PBE predicts that orthorhombic ordered BaZr0.5Ti0.5O3 in Pmm2 (with the lattice vectors of Pb2ZrTiO6) (remark: doubtful) has a Ba-site bond length averaged over the 4 nearest neighbours of 2.787 Å.